Computed values

intermediate in the aqueous oxidation of the Ge-Te bond of GeH2(OH)-TeGeH3 (a cluster model of GeTe) by Br2, 3 further explicit waters, etchant at 1 mol/L, multistep oxidation; at this point: with the bond whole / B3LYP-D4/C-PCM / Ge–Te distance to the leaving group: 2.683 Å
second transition state in the aqueous oxidation of the Ge-Te bond of GeH2(OH)-TeGeH3 (a cluster model of GeTe) by Br2, 3 further explicit waters, etchant at 1 mol/L, multistep oxidation; at this point: Ge-O forms, Ge-Te breaks and Br-Br breaks / B3LYP-D4/C-PCM (remark: the vibrations don't confirm a saddle) / Ge–Te distance to the leaving group: 2.686 Å / imaginary-mode frequency ν_i (magnitude): 14 cm^-1 / r(Ge–O, forming): 3.433 Å / angle between the forming bond and the leaving-group bond: 168 degrees
fourth intermediate in the aqueous oxidation of the Ge-Te bond of GeH2(OH)-TeGeH3 (a cluster model of GeTe) by H2O2, 3 further explicit waters, etchant at 1 mol/L, multistep oxidation; at this point: with the bond whole after the oxidant has split / B3LYP-D4/C-PCM / Ge–Te distance to the leaving group: 2.644 Å